DFT results

We ran RPBE//r²SCAN+rVV10 on the reaction H2 → H* + H* (dissociative adsorption) on Ru(0001) with O adatoms occupying one in four hcp hollows in a (2×2) array (1.01 nm² slab cell) (remark: r2SCAN+rVV10 missed its lab check on barriers) and found that its activation barrier (from the adsorbed state) is 0.12 eV, its transition-state energy (relative to the separated reactants) is -0.13 eV and its reverse barrier is 0.09 eV.

When planar-constrained hexagonal h-AlN with 8.33% of the cations replaced by La (epitaxial constraint: wurtzite-phase (0001), biaxial strain -3%, single quasirandom configuration, Al44La4N48) is calculated with HSE06 on r²SCAN+rVV10 geometries (remark: this method missed its lab check), the computed band gap (counting any defect levels) is 3.20 eV.

When H-terminated Si0.5Ge0.5(100)-(2×1) (one H per dimer atom) after adsorption of 1.6 O atoms/nm² (lateral cell area of 1.23 nm²) is calculated with HSE06//r²SCAN+rVV10 (remark: a rebuilt layer, which a real surface needn't reach; one random arrangement of the alloy; r2SCAN+rVV10 missed its lab check on level shifts), the shift of the vacuum level from the unmodified surface (against the potential deep in the slab) is 0.07 eV.

When aqueous Si-O bond rupture in the Si(NHSiH3)2(OH)-OSiH3 cluster model of Si oxynitride with HF2⁻ as the etching species (associative pathway, 3 additional explicit waters, etchant concentration 1 mol/L) is calculated with PBE0-D3(BJ)/SMD//B3LYP-D4 (remark: this method missed its lab check), the Gibbs energy barrier at 25 °C (largest rise from the reactants or any minimum reached first) is 53.4 kJ/mol and the log10 of the Eyring rate per bond in s⁻¹ (25 °C, 1 mol/L of etchant) is 3.4.